Calculated properties

the reaction [CH3][N]1[Si]2[N]([CH3])[C]12[CH3]* → cyclo[C(CH3)N(CH3)SiN(CH3)]* on Ru(10-11) | harmonic transition-state theory on RPBE//rev-vdW-DF2 (remark: a bond is so stretched that an adsorbate may be little more than its pieces; further bonds break past the saddle) | log10 of the forward rate constant in s⁻¹ (200 °C) 11.5 | log10 of the forward rate constant in s⁻¹ (300 °C) 11.7 | log10 of the forward rate constant in s⁻¹ (400 °C) 12.0
single Ni adatom at a square-microfacet (A-type) step on the Cu(111) surface | transition-state theory on PBEsol with r2SCAN+rVV10's prefactor (remark: the same calculation in r2SCAN+rVV10 missed its lab check on barriers; only a scale, as the barrier is under 3 kT) | rate per path of hopping on the terrace (25 °C) 1.6e+11 s⁻¹ | rate per path of hopping on the terrace (100 °C) 2.7e+11 s⁻¹ | rate per path of hopping on the terrace (250 °C) 4.8e+11 s⁻¹ | rate per path of hopping on the terrace (400 °C) 6.7e+11 s⁻¹
corundum (Al2O3), Zn_Al–H_i pair, net spin moment: 2 μB for charge +2, 1 μB for charge +1 | HSE06 (remark: it has rearranged away from the named sites; one vibration describes it poorly; from an extrapolated curve; such values missed their lab check) | Huang Rhys factor (charge +2, from the geometry of charge +1) 50
α-cristobalite SiO2(101) with a single-silanol surface concentration of 4.9 × 10¹⁴ cm⁻², reaction O-InMe2* + H2O2 → O-InMe(OMe)* + H2O (oxidant's insertion; following O-H* + InMe3 → O-InMe2* + CH4; the grafted In is bonded to one O and one OH of the surface), cell area 1.63 nm² | HSE06-D3(BJ)//r2SCAN+rVV10 with a ωB97M-V cluster correction (remark: not checked against measurements; a higher saddle may lie on the way; other bonds change too; the path ends above the lowest product, and the step's own rise may be far lower) | overall barrier (largest rise from any state to a later one, desorption included) 1.58 eV
bare (0001)-oriented cobalt surface, C atom (bonded to O and W, and to 2 Co of the surface; one of 3 alike) of intact adsorbed W(CO)6, surface coverage 1.19 nm⁻² | PBEsol ΔSCF on r2SCAN+rVV10 geometries (remark: its lab check passed, but had no case like this; at best metastable, as a reacted form is lower) | core-level C 1s binding energy (from the Fermi level, calibrated to one measured line) 285.74 eV
intermediate in the aqueous cleavage of the Si-O bond of Si(OH)2-O in the ring Si(OH)2O(SiH2O)4 (a cluster model of SiO2) by HO2⁻ (keeping its O-O bond), 3 further explicit waters, etchant at 1 mol/L, associative path; at this point: adduct | ωB97M-V/SMD//B3LYP-D4 | Si-O Wiberg bond order (bond to the leaving group) 0.62 | intrinsic atomic orbital charge on the central Si 1.84 e | intrinsic atomic orbital charge on the leaving O -1.02 e
bare Si0.5Ge0.5(100) in the p(2×2) buckled-dimer reconstruction, surface Ge atom (bonded to 2 Si and Ge, and to Ti of the adsorbate; 0.3 Å below the adsorbate-free surface's top heavy atom; one of 2 alike) beside reacted TiCl4 (split into Cl3Ti (on Ge and Si) and Cl (on Si)), surface coverage 0.82 nm⁻² | r2SCAN ΔSCF on r2SCAN+rVV10 geometries (remark: its lab check passed, but had no case like this; one random arrangement of the alloy; a 3p hole stands in for the 3d one; other products may be lower) | core-level Ge 3d5/2 binding energy (from the vacuum level of the adsorbate-free surface, calibrated to one measured line) 33.69 eV | core-level Ge 3d5/2 binding-energy shift (relative to the substrate's own line) -0.23 eV | initial-state part of the Ge 3d5/2 shift (relative to the substrate's own line) -0.12 eV | final-state (screening) part of the Ge 3d5/2 shift (relative to the substrate's own line) -0.11 eV
amorphous phase of GeS2, reaction Ge-S + HCl → Ge-Cl + H-S of one molecule with one Ge-S bond, one bond chosen as representative, 2.21 Å long, coordination 4 S at the attacked Ge and 2 Ge at the leaving S, angle at that S 98° | PBE0-D3(BJ) on r2SCAN+rVV10 geometries (remark: the same calculation in r2SCAN+rVV10 missed its lab check on reaction energies; a learned potential made the glass; other bonds change too) | reaction energy (from the free gas and the empty glass, negative if favourable) 0.06 eV
interstitial H in amorphous In2O3 (in cells of 150 atoms), charge +1, as a hydroxyl whose O is bonded to In at 2.15 Å, In at 2.16 Å, In at 2.30 Å, with the next O 1.56 Å from H | r2SCAN (remark: a learned potential made the glass; this method's wavenumbers just missed their lab check) | harmonic O-H stretch wavenumber 2619 cm-1 | O-H bond length 1.021 Å | Bader charge of H 0.63 e
V_O near the orthorhombic HfO2(100)/amorphous SiO2 interface, 1.8 Å into the orthorhombic HfO2 from interface 1, total charge 0, reaction: the O vacancy + H2 → 2 H on its cations | HSE06 (remark: one path at one site in one model; an end point may not be fully relaxed; more than one step, with one saddle converged; not checked against measurements) | forward barrier 0.48 eV
hafnium substituting for molybdenum next to one hydrogen adatom in free-standing monolayer 2H-MoSe2 | dielectric-dependent range-separated hybrid r2SCAN (remark: depends on the cell's size; the same atoms are lower as another defect; a charge is only barely stable; such values missed their lab check) | transition level above valence band (+1/0) 0.12 eV | transition level below conduction band (+1/0) 2.31 eV | transition level relative to the vacuum level (+1/0) -5.86 eV
β-Ga2O3 (space group C2/m), Ti on Ga's site next to a vacancy of O, on the Ga site with 6 O neighbours at a mean 2.00 Å and the O site with 4 Ga neighbours at a mean 2.01 Å, net spin 1 μB at charge +2 and 0 μB at charge +1, in a metastable form at charge +1 | r2SCAN (remark: one charge is never the lowest (negative U); it has rearranged away from the named sites; the pair isn't bound at some charges; such energies were too low in their lab check) | vertical photoionization energy (electron release from charge +1) 2.54 eV
pristine (10-10) face of AlN, ordered monolayer of the phosphonic acid C10H6F17O3P (R-PO(OH)2 → RPO3H* + H*, R = 1H,1H,2H,2H-perfluorodecyl, H* on a surface anion), 1-molecule cell, 2.16 molecules/nm² | r2SCAN+rVV10 on rev-vdW-DF2 geometries (remark: this kind of calculation missed its lab check; such changes were mostly too negative; protons moved, so the layer isn't quite the equation's product) | change in work function on coating (the step in the vacuum level, with no band bending) 1.45 eV
Rh(CH2CHCH2)3* → Rh(CH2CHCH2)2(CH2CHCH)* + H* on Rh(211) precovered with 7.3 CO/nm², supercell area of 1.78 nm² | harmonic transition-state theory on optB88-vdW//rev-vdW-DF2 (remark: the same calculation in rev-vdW-DF2 missed its lab check on clean surfaces' barriers; the barrier may be too high, as the path starts above the reactants' lowest state; any barrier to entering the layer is left out; may be too fast, as any rise to the separated fragments isn't counted) | log10 of the reaction probability per collision from the gas (300 °C, if the layer doesn't block it) 0.0
orthorhombic Ni-Al compound NiAl3 (space group #62), cementite-type, c < a < b, (010) plane sheared toward [100], other stresses relaxed | r2SCAN (remark: not checked against measurements) | engineering shear strain at the peak stress 21 %
monoclinic HfO2 (space group #14), F_O–Lu_Hf pair, charge +1, spin 1/2, on the O site with 3 Hf at a mean 2.08 Å, about C1 symmetry, nucleus: Hf with 7 O at 2.04 to 2.26 Å, 3.51 Å from the atom with the most spin | DD-PBE0 on HSE06 geometries (remark: the isotropic part lacks core polarization) | isotropic ¹⁷⁷Hf hyperfine coupling a -4.16 MHz | axial ¹⁷⁷Hf hyperfine coupling b (A∥ = a + 2b) 0.05 MHz
aqueous HF plus H3O⁺ cleavage of the Si-O bond at SiF2-O in the strained SiO2 ring model SiF2O(SiH2O), reactants plus 3 explicit H2O, preformed etchant complex conc. 1 M, associative mechanism | ωB97M-V/SMD//B3LYP-D4 (remark: this method missed its lab check; the change with temperature is unreliable; rough, as its top isn't a saddle) | Gibbs energy barrier at 80 °C (largest rise from the reactants or any minimum reached first) 42.2 kJ/mol | log10 of the Eyring rate per bond in s⁻¹ (80 °C, 1 mol/L of preassociated etchant) 6.6
N at the Σ3 (111)[1-10] symmetric tilt grain boundary (coherent twin) in fcc Ir, interstitial, 1.3 solute atoms per nm² | PBEsol + Landauer transport (remark: the same calculation in r2SCAN missed its lab check on pure metals' clean boundaries; may not be converged) | specific resistance added to the clean boundary's 0.0758 fΩ m² | specific resistance 0.172 fΩ m² | mean electron reflection probability 24.8 % | Landauer conductance per area 1.439 ×10¹⁵ S/m²
bare rutile GeO2(110), ordered monolayer of the alcohol C8H18O (R-OH → RO* + H*, R = octyl, H* on a surface anion), 3-molecule cell, 4.2 molecules/nm² | r2SCAN+rVV10 on rev-vdW-DF2 geometries (remark: this kind of calculation missed its lab check; sensitive to the slab's thickness; such changes were mostly too negative; protons moved, so the layer isn't quite the equation's product) | change in work function on coating (the step in the vacuum level, with no band bending) -2.35 eV
MoSSe/MoSSe bilayer whose lower layer has its S side up and upper layer its S side down (Se-Mo-S then S-Mo-Se from the bottom), sliding from AbA BcB to AbA CaC, at 4 GPa vertical pressure, sites listed from the bottom up, capitals for anions | r2SCAN+rVV10 (remark: not checked against measurements) | lattice constant (fixed at the lone layer's) 3.236 Å | magnitude of the electrostatic potential step across a lone MoSSe layer on this lattice 0.741 V | change in the electrostatic potential step (vacuum above minus below) 237.2 mV | switchable 2D polarization (half the magnitude of the change in the vertical dipole per area) 1.050 pC/m | sliding barrier 38.12 meV per unit cell | sliding barrier per area 4.204 meV/Å²
amorphous In-Ga oxide (In:Ga = 1:5), Ga atom (bonded to 4 O; 2.88 Å from the defect) at an O vacancy (charge +2; the missing O was bonded to 2 Ga; nearest metals Ga at 2.7 Å, Ga at 2.7 Å, Ga at 2.9 Å, Ga at 2.9 Å and Ga at 3.4 Å) | LAK on r2SCAN geometries (remark: such values missed their lab check; a learned potential made the glass; includes a lasting rearrangement of the glass) | quadrupole coupling C_Q of ⁷¹Ga -24.1 MHz
amorphous In-Ga-Zn oxide (In:Ga:Zn = 5:1:6), O atom (bonded to 2 In and 2 Zn; 3.93 Å from the defect) at an O vacancy with one H 2.6 Å away (charge -1; as H on metal; the missing O was bonded to 2 In and 2 Zn; the metals nearest to the vacant site are In at 1.6 Å, In at 1.9 Å, Zn at 2.6 Å, Zn at 2.7 Å and Zn at 2.9 Å) | LAK on r2SCAN geometries (remark: such values missed their lab check; a learned potential made the glass; it may ionize in a larger cell; metals trap two of the electrons, and in HSE06 such forms are almost never as stable as charge +1) | quadrupole coupling C_Q of ¹⁷O -2.92 MHz
first transition state in the aqueous cleavage of the Si-O bond of Si(OH)3-OGe(OH)3 (a cluster model of SiGe's oxide) by H2PO4⁻, 3 further explicit waters, etchant at 1 mol/L, associative path; at this point: Si-O forms | B3LYP-D4/C-PCM | Si-O distance (bond to the leaving group) 1.652 Å | magnitude of the imaginary frequency 111 cm-1 | Si-O distance (forming bond) 2.156 Å | angle between the forming bond and the bond to the leaving group 82 degrees
YAl3N4 (space group Cm), Rh on Al's site, an ordered alloy, on the 2a site with 4 N neighbours at a mean 1.95 Å, with the pure elements as reservoirs | rev-vdW-DF2 with HSE06 band edges (remark: not checked against measurements) | formation energy with Fermi level in mid gap 5.47 eV | most stable charge with Fermi level in mid gap 0.00 e
polar orthorhombic (Pca21) Hf0.25Zr0.75O2 with Si on 3.12% of the cation sites, stress-free, one quasi-random Zr24Hf7SiO64 cell | HSE06 (remark: not checked against measurements) | Hill bulk modulus 191 GPa | Hill shear modulus 97 GPa
CH3OH* → CH3* + OH* on C6H6/Mo(110) (C6H6 precoverage = 1.7 nm⁻²), supercell area of 1.75 nm² | RPBE//rev-vdW-DF2 (remark: the program warned about an electronic state; the clean surface's cell may differ in width) | energy of the transition state less that on the clean surface, both relative to the gas 0.01 eV
(001)-oriented polar orthorhombic Hf0.5Zr0.5O2 film (space group Pca2_1) between two short-circuited RuAl(110) electrodes, 8 cation planes thick, ordered alloy, CsCl-type RuAl strained to fit the film, abrupt single-domain model, polarization counted from cubic fluorite, with 1/2 O removed for each outermost cation at its top interface, polarized toward the top interface, planes counted from the interface that the polarization points away from | r2SCAN+rVV10 (remark: not checked against measurements) | density of states at the Fermi level in cation plane 1 0.077 per eV per cation | density of states at the Fermi level in cation plane 2 0.0037 per eV per cation | density of states at the Fermi level in cation plane 3 0.00030 per eV per cation | density of states at the Fermi level in cation plane 4 2.5e-05 per eV per cation | density of states at the Fermi level in cation plane 5 5.9e-05 per eV per cation | density of states at the Fermi level in cation plane 6 0.00092 per eV per cation
amorphous Ga-Zn oxide (Ga:Zn = 2:1), Zn atom (bonded to 3 O; to 4 O without the defect; 2.38 Å from the defect) at an O vacancy (charge 0; the missing O was bonded to 2 Ga and 1 Zn; nearest metals Ga at 1.5 Å, Ga at 1.6 Å, Zn at 2.4 Å, Zn at 3.1 Å and Ga at 3.2 Å) | HSE06 on r2SCAN geometries (remark: such values missed their lab check; a learned potential made the glass) | quadrupole coupling C_Q of ⁶⁷Zn 56.5 MHz
BCl3···CH3SH precursor complex on the gas-phase protolysis pathway to BCl2SCH3 + HCl, S = 0 | r2SCAN-D4//ωB97X-D3(BJ) (remark: not checked against measurements) | enthalpy at 298 K relative to the separated reactants -36.2 kJ/mol
a-Ga-Zn-O (cation ratio Ga:Zn = 1:1), O atom (bonded to 2 Ga and 1 Zn at 1.80 to 1.95 Å), quenched sample no. 6, free of defects | LAK on r2SCAN geometries (remark: such values missed their lab check; a learned potential made the glass) | quadrupole coupling C_Q of ¹⁷O 4.60 MHz
cubic Ru-Al compound RuAl (space group #221), Ti randomly substituted for Al, concentration 24% on the aluminum sublattice, 11.8 per 100 sites overall | LDA on PBEsol geometries | density of states at the Fermi level 0.74 states/(eV atom)
cubic gallium aluminum phosphide (GaAl3P4) (space group #215), Ta_i, atomically ordered alloy | r2SCAN with HSE06 band edges (remark: a lower state may be missing; spin-orbit coupling matters here, and is left out; less sure for a partly filled d or f shell; a charge may not be stable) | transition level above valence band (0/-1) 2.28 eV | transition level below conduction band (0/-1) 0.02 eV